Computed values

Task: estimate the DFT-r2SCAN result for Sr3Au9In2 [#71].
Answer: perceptual lightness L* 86, color coordinate a* -1, color parameter b* 7 and chroma in the CIE L*a*b* colour space 7

Q: What does r²SCAN+rVV10 give for In3Sn3Se8 [R-3m]?
A: The n(Se 4p) per atom summed over filled states is 4.5 and the band center ε_4p − E_F of occupied Se states is -3.07 eV.